Calculated properties

Calculations on In₂BPBi₂ [I4̄m2] with DFT (r2SCAN) yield a ΔEf of 0.26 eV/atom.